{"formula": "Sc2Al3BN6", "sg": "Cm, #8", "xc": "r²SCAN", "volume [Å³/atom]": 10.8}